Calculated properties

| Compound | Space group | Method | Refractive index at long wavelengths | Electronic permittivity | Refractive index at 589 nm | Birefringence at long wavelengths | Birefringence at 589 nm | Onset of direct absorption at 1 per μm [eV] |
|---|---|---|---|---|---|---|---|---|
| TeSe$_3$O | P1 | r2SCAN+rVV10 shifted to the HSE06 gap | 2.73 | 7.48 | 3.34 | 0.205 | 0.479 | 2.11 |